Computed values

Compound  System  Functional  Remark  Copper 2p3/2 core-electron binding energy shift (ΔCEBE) from the same level in the substrate [eV]
bare, unpassivated (111) Cu2O  surface Cu atom (bonded to O; 2.8 Å below the adsorbate-free surface's top heavy atom; one of 4 alike) beside reacted AlMe2Cl (split into CH3AlCl (on Cu and O) and CH3O (with O from the slab, with no bond to the surface)), at a coverage of 0.81/nm²  HSE06 ΔSCF on r2SCAN+rVV10 geometries  its lab check passed, but had no case like this; another termination may be more stable; the surface is metastable, as it has a lower form; other products may be lower; less sure for a transition metal in a compound  0.21